Calculated properties

Calculations on the reaction Si-O + H2O → Si-OH + H-O of one molecule with one Si-O bond in borosilicate glass with four B to 15 Si (modelled as Si30B8O72) (at one 1.62 Å bond picked as typical, with the attacked Si bonded to 4 O, and the leaving O to 2 Si at an angle of 136° to the bond) with transition-state theory on r²SCAN+rVV10 (remark: not checked against measurements; the glass is a bond-switching model; the highest of 2 saddles; rough, as the saddle's unstable mode wasn't resolved; no tunnelling or back reaction) yield a log10 of the prefactor in s⁻¹ (including the zero-point term, 900 °C) of 12.3. Calculations on wurtzite-type Al0.67Sc0.33N with gadolinium substituted on 4.17% of the cation sites (zero stress, one Al30Sc16Gd2N48 special quasirandom structure (SQS), single-domain) with LDA (remark: the same calculation in r2SCAN+rVV10 missed its lab check) yield a piezoelectric constant d33 of 37.0 pm/V, a piezoelectric constant d31 of -13.2 pm/V, a piezoelectric constant d15 of -2.7 pm/V and a piezoelectric constant d33,f of a clamped film (along c) of 16.44 pm/V. With rev-vdW-DF2, we obtain for Ru(0001) with adsorbed Ru(PF2)(PF3)2 (remark: this method missed its lab check) a formation energy (against Ru(s), HF(g), PH3(g) and H2(g)) of -7.58 eV. With ωB97M-V//ωB97X-D3(BJ), we obtain for gaseous BaMe2 (name: dimethylbarium) a change in the cation's energy on relaxing from the neutral's geometry of -0.72 eV and a change in the anion's energy on relaxing from the neutral's geometry of -0.05 eV. With a collision-limit estimate on ωB97M-V//PBE0-D3(BJ) with Lindemann falloff, we obtain for the gas-phase reaction Al(CH3CH(CH2)CH3)2(acac) → Al(CH3CH(CH2)CH3)2 + acac (acac: acetylacetonate) (remark: not checked against measurements) a log10 of an upper bound on the rate constant in s⁻¹ (300 °C, in 100 Pa of N2) of -31.3. Calculations on silicon-doped ZrO2 in the polar Pca2_1 phase, Si on 6.25% of cation sites ((001) layer under equibiaxial strain of -1%, one Zr30Si2O64 special quasi-random cell, domain-wall-free polarization reversal through the tetragonal phase) with PBEsol (remark: not checked against measurements) yield a switching barrier of 31.1 meV per formula unit, an energy of the reversed state relative to the start, with the dopants left in place of 17.4 meV per formula unit and a spontaneous polarization (half the charge switched along c) of 48.0 μC/cm². Calculations on an In atom (neighbours O at 2.00, 2.06, 2.12 and 2.12 Å; nearest metal Ga at 3.11 Å; 4.31 Å from the defect) at an O vacancy (charge +1; the missing O was bonded to 2 In and 2 Zn; nearest metals In at 2.2 Å, Zn at 2.4 Å, In at 2.5 Å, Zn at 2.6 Å and Ga at 3.7 Å) in InGaZnO4 in a low-density amorphous state at 5.24 g/cm³ with LAK on r²SCAN geometries (remark: a learned potential made the glass; this form is never the stable one in HSE06) yield a net s spin on the atom (in its PAW sphere) of 0.002 electrons, a net p spin on the atom (in its PAW sphere) of 0.002 electrons and a net d spin on the atom (in its PAW sphere) of 0.000 electrons. Calculations on one excess H2O in molecular or dissociated (2 OH) form in a-InGaZnO (In/Ga/Zn = 1/1/4) (at a site beside a void where it rests at charge 0 as two hydroxyls, with O bonded to Zn at 2.06 Å, Zn at 2.07 Å, Zn at 2.14 Å, and O bonded to Ga at 2.02 Å, Zn at 2.03 Å, Zn at 2.24 Å, Fermi level at the conduction band minimum, against water vapour) with HISS (remark: a learned potential made the glass; not checked against measurements, and a related check on crystals missed; without dispersion; one site in one model) yield a formation energy (charge 0) of -1.11 eV. With LAK + Landauer transport, we obtain for Ag at the Σ9 (221)[1-10] symmetric tilt grain boundary in fcc Cu (substituting for Cu, 1.3 solute atoms per nm²) (remark: the same calculation in r2SCAN missed its lab check on pure metals' clean boundaries; may not be converged) a specific resistance added to the clean boundary's of 0.007 fΩ m², a specific resistance of 0.261 fΩ m², a mean electron reflection probability of 22.9 % and a Landauer conductance per area of 0.8772 ×10¹⁵ S/m². Calculations on an O atom (bonded to 2 In and 1 Ga; 2.66 Å from the defect) at an O vacancy holding two H (charge +2; as one H on metal and a hydroxyl; the missing O was bonded to 1 In and 2 Ga; nearest metals In at 2.0 Å, Ga at 2.2 Å, Ga at 2.2 Å, Ga at 3.2 Å and In at 3.3 Å) in a-InGaO (In:Ga = 1:1) with HSE06 on r²SCAN geometries (remark: such values missed their lab check; a learned potential made the glass; the structure isn't a minimum in HSE06) yield a quadrupole coupling C_Q of ¹⁷O of 5.63 MHz. With LC-ωPBE-D3(BJ)/SMD//B3LYP-D4 with no outer waters, we obtain for the aqueous conversion of [WO2Cl2(OH)(H2O)]⁻ (distorted octahedral, singlet) to [WO2Cl2(OH)]⁻ (square pyramidal, singlet) (stoichiometry completed with H₂O(l)) (remark: not checked against measurements) a standard Gibbs energy change at 25 °C of 5.3 kJ/mol. With rev-vdW-DF2, we obtain for CpH adsorbed on Al/Ni-terminated NiAl(110) precovered with 6.4 Al(CH3) per nm² (0.94 nm² cell) a net Bader charge on the adsorbate of 0.01 e, a work function change on adsorption of -0.11 eV and a highest harmonic wavenumber of the adsorbate of 3134 cm-1.